Simulation summary

Compound	Symmetry	System	Method	Remark	Substitution energy [eV]
CeFe2P2	I4/mmm	Y replacing Ce, substituted fraction x = 1/5	SevenNet-l3i5 (machine-learned potential)	-	-0.2
Bi2Te	P-3m1	Sn replacing Bi (site 2 of 3), substituted fraction x = 1/24	r2SCAN+D3(BJ)	doubtful	-0.3
B2 VRu	-	Ir replacing vanadium, substituted fraction x = 1/16	r2SCAN+SOC	-	-0.1
Ca2CdAsSb	Cmc2_1	Bi replacing Cd, substituted fraction x = 1/6	MACE-MPA-0 (machine-learned potential)	-	1.3
ordered GaP0.75As0.25	Cmc2_1	Ge replacing As, substituted fraction x = 1/4	r2SCAN meta-GGA	-	1.6
ScTi2Al4	I4/mmm	Zr substituting for Ti, 1 in 8	r2SCAN+SOC	doubtful: it includes the strain energy of another functional's geometry	0.3
Mn2FeAl3	P4/mmm	Ga replacing Al (13-fold site), substituted fraction x = 1/12	SevenNet-l3i5 (machine-learned potential)	-	0.4
Na2InRhO4	P2/m	Ca substituting for Na (site 1 of 2), 1 in 8	r2SCAN+rVV10	-	-1.3
MgZn5S3Te3	P3m1	Sb replacing S (site 1 of 3), substituted fraction x = 1/9	DFT-LDA	doubtful: it includes the strain energy of another functional's geometry	2.3
CaSnO3	R-3	Bi substituting for Ca, 1 in 8	DFT (PBEsol)	-	6.0
Ge8SiC	Imm2	Al replacing Si, substituted fraction x = 1/5	HSE06 hybrid DFT	doubtful: it includes the strain energy of another functional's geometry	0.5
CsNaTiO3	Cmcm	S replacing O (6-fold site), substituted fraction x = 1/18	MACE-MPA-0 (machine-learned potential)	-	2.9